We ran CCSD(T)//ωB97X-D3(BJ) on the gas-phase ion-pair formation e⁻ + TaMe → Ta⁺ + CH3⁻ + e⁻ (remark: not checked against measurements; an atom's spin-orbit lowering may be too small) and found that its thermochemical onset at 0 K is 10.03 eV.
We ran B2GP-PLYP-D3(BJ)//ωB97X-D3(BJ) on the gas-phase ion-pair formation e⁻ + GaCl2 → GaCl⁺ + Cl⁻ + e⁻ (remark: not checked against measurements) and found that its thermochemical onset at 0 K is 8.34 eV.
When the gas-phase dissociative electron attachment e⁻ + TaF4(OiPr) → TaF4 + OiPr⁻ is calculated with ωB97M-V//ωB97X-D3(BJ) (remark: not checked against measurements), the thermochemical onset at 0 K is 2.97 eV.
When the gas-phase dissociative electron attachment e⁻ + ZnMe(NiPr2) → Zn(NiPr2)⁻ + CH3 is calculated with r2SCAN-D4//ωB97X-D3(BJ) (remark: not checked against measurements), the thermochemical onset at 0 K is 1.82 eV.
We ran ωB97M-V//ωB97X-D3(BJ) on the Al(O₂CH)₂⁻ (rearranged structure) + O₂CH product channel of electron attachment to Al(O₂CH)₃ in the gas phase (remark: not checked against measurements) and found that its thermochemical onset at 0 K is 4.49 eV.
When the process Si₂H₅(g) + e⁻ → SiH₃SiH(g) + H⁺(g) + 2e⁻ is calculated with B2GP-PLYP-D3(BJ)//ωB97X-D3(BJ) (remark: not checked against measurements), the thermochemical onset at 0 K is 16.62 eV.
We ran PBE0-D3(BJ)//ωB97X-D3(BJ) on the gas-phase ion-pair formation e⁻ + AlMe(OMe)2 → AlMe(OMe)⁺ + OCH3⁻ + e⁻ (remark: not checked against measurements) and found that its thermochemical onset at 0 K is 9.73 eV.
When the gas-phase dissociative ionization e⁻ + InMe3(NCMe) → InMe3 + MeCN⁺ + 2 e⁻ (NCMe: acetonitrile) is calculated with r2SCAN-D4//ωB97X-D3(BJ) (remark: not checked against measurements), the thermochemical onset at 0 K is 12.15 eV.
We ran r2SCAN-D4//ωB97X-D3(BJ) on electron-impact cracking of Mg(SiH₃)Cl gas to MgCl⁺ + SiH₃ + 2e⁻ (remark: not checked against measurements) and found that its thermochemical onset at 0 K is 10.11 eV.
We ran r2SCAN-D4//ωB97X-D3(BJ) on F⁻ formation via the gas-phase ion-pair process SiF + e → F⁻ + Si⁺ + e (remark: not checked against measurements) and found that its thermochemical onset at 0 K is 11.05 eV.
We ran B2GP-PLYP-D3(BJ)//ωB97X-D3(BJ) on the gas-phase dissociative electron attachment e⁻ + (CH2SiCl2)2 → C2H4Cl3Si2⁻ (SMILES Cl[Si]1C[Si](Cl)(Cl)C1) + Cl (parent molecule: 1,1,3,3-tetrachloro-1,3-disilacyclobutane) (remark: not checked against measurements) and found that its thermochemical onset at 0 K is 2.37 eV.
When the gas-phase DEA reaction TeO₂(OH)₂ + e⁻ → TeO(OH)₂ + O⁻ is calculated with ωB97M-V//ωB97X-D3(BJ) (remark: not checked against measurements), the thermochemical onset at 0 K is 0.55 eV.